Calculated properties

formula; space group; case; theory; remark; result
tetragonal Ni9Al3C; P4/mmm, No. 123; -; WC; doubtful: the average over energy may be far from the value at the Fermi level itself, and can even change the other way; electronic density of states near the Fermi level (within about 0.4 eV) 0.638 states/eV per atom
monoclinic ordered NiSi0.125Ge0.875; Pm, No. 6; -; PBEsol; doubtful: the average over energy may be far from the value at the Fermi level itself, and can even change the other way; electronic density of states near the Fermi level (within about 0.4 eV) 0.297 states/eV per atom
hexagonal NbW3S8; P-6m2, No. 187; -2% uniaxial deformation along [0001]; PBE+D3(BJ); -; "electronic density of states near the Fermi level (within about 0.4 eV) 0.186 states/eV per atom; E_strain 1.902 meV/atom; uniaxial tensile stress (negative in compression) -1.631 GPa"
trigonal PbSi3Ge4; P3m1, No. 156; under biaxial strain of -4.5% in the (0001) plane, other dimensions fixed; revPBE; -; electronic density of states near the Fermi level (within about 0.4 eV) 0.186 states/eV per atom
cubic Ba4Bi3; I-43d, No. 220; -; PBEsol; doubtful; electronic density of states near the Fermi level (within about 0.4 eV) 0.610 states/eV per atom
Zn3Ru2; P4132; -; LDA; -; electronic density of states near the Fermi level (within about 0.4 eV) 0.481 states/eV per atom
orthorhombic Hf2TaTiO8; Pmm2, No. 25; -; PBEsol; doubtful; "electronic density of states near the Fermi level (within about 0.4 eV) 0.292 states/eV per atom; spin polarisation in the vicinity of the Fermi level 62.18 %"
orthorhombic TiTaNbRu3; Pmm2, No. 25; -; RPBE; -; electronic density of states near the Fermi level (within about 0.4 eV) 0.788 states/eV per atom